Calculated properties

Crystal; Space group; Case; Theory; Remark; Result
orthorhombic AuBa; Pnma; crystal structure from r²SCAN, cell edges b, c, a in order of increasing length; LAK + Boltzmann transport with a constant relaxation time; "the same calculation in r2SCAN missed its lab check on Hall coefficients for a constant mean free path; the mean Hall coefficient's sign depends on the scattering that is assumed"; "ordinary weak-field Hall coefficient at 295 K (negative if electron-like) (field along a) 2.62 ×10⁻¹⁰ m³/C; ordinary weak-field Hall coefficient at 295 K (negative if electron-like) (field along b) -3.49 ×10⁻¹⁰ m³/C; ordinary weak-field Hall coefficient at 295 K (negative if electron-like) (field along c) 11.3 ×10⁻¹⁰ m³/C; ordinary weak-field Hall coefficient at 295 K (negative if electron-like) (averaged over directions) 3.49 ×10⁻¹⁰ m³/C"
tetragonal InLa2Ge2; P4/mbm; structure optimized with r2SCAN; LAK + Boltzmann transport with a constant relaxation time; "the same calculation in r2SCAN missed its lab check on Hall coefficients for a constant mean free path; the mean Hall coefficient's sign depends on the scattering that is assumed; so anisotropic that a polycrystal's value can lie far from the mean"; "ordinary weak-field Hall coefficient at 295 K (negative if electron-like) (field along a) -2.19 ×10⁻¹⁰ m³/C; ordinary weak-field Hall coefficient at 295 K (negative if electron-like) (field along c) 3.88 ×10⁻¹⁰ m³/C; ordinary weak-field Hall coefficient at 295 K (negative if electron-like) (averaged over directions) -0.166 ×10⁻¹⁰ m³/C"